Simulation summary

According to r2SCAN+rVV10, an unsupported 6-cation-layer (010) slab cleaved from ferroelectric o-ZrO₂ (Pca21) (polar axis c, 2×1 cell, bare, doped with 2 N for O and 1 O vacancy per 54 Å² cell, dopants in the second cation layer) (remark: not checked against measurements; the doped film is only metastable) has a mean N–cation coordination number of 4, an average bond length around nitrogen of 2.155 Å, an average Bader charge on the nitrogen atoms of -1.71 e, a smallest separation between nitrogen and a vacant oxygen site of 2.95 Å, a nearest-neighbor N–N distance of 3.17 Å and a shortest distance from O vacancy to N of 4.53 Å.